Calculated properties

Ga2ZnSTe2Se (P1, No. 1) / HSE (remark: doubtful: it includes the strain energy of another functional's geometry) / enthalpy of mixing ΔH_mix from the P1 end members ZnGa2SSe3 and ZnGa2STe3: 12.31 meV atom⁻¹